DFT-LDA gives a neutral S vacancy (site 2 of 3) in In2Ga2S5Se (space group C2) (30-atom cell, from the pure elements) (remark: doubtful: it includes the strain energy of another functional's geometry) a formation energy of 2.91 eV.

r2SCAN meta-GGA gives TaIr2 (space group I41/amd) a density of states within about 0.4 eV of the Fermi level of 0.458 states/eV per atom.

r2SCAN meta-GGA gives a neutral Au interstitial in CaPt4Au8 (space group C2/m) (26-atom cell) (remark: doubtful: the result may have an error that comes from the set-up or the analysis) a largest shift of a host atom of 2.101 Å.

vdW-DF2 gives a (1 0 0)-oriented CdNiF4 surface (space group Cmmm) (10.4 Å thick film) (remark: doubtful: it includes the strain energy of another functional's geometry) a surface energy of 0.70 J/m².

HSE06 hybrid DFT predicts that a (1 0 0)-oriented HfAsP surface (space group P4/nmm) (3.6 Å thick film) has a calculated smallest direct gap of 0.950 eV.

r2SCAN meta-GGA predicts that a (10-11)-oriented Ir2Ni3 surface (space group R-3m) (9.1 Å thick film) has a calculated band gap of 0.00 eV.

vdW-DF-C09 predicts that a (0 0 1)-oriented CrCoP surface (space group Pnma) (13.1 Å thick film) has a density of states within about 0.2 eV of the Fermi level of 0.974 states/eV per atom, a spin polarisation near the Fermi level of 14.19 % and a largest spin moment on one atom of 2.800 μB.

PET-OMat-S (machine-learned potential) gives the (10-10) surface of LiIrF6 (space group R-3) (4.5 Å film) a surface energy of 0.14 J/m².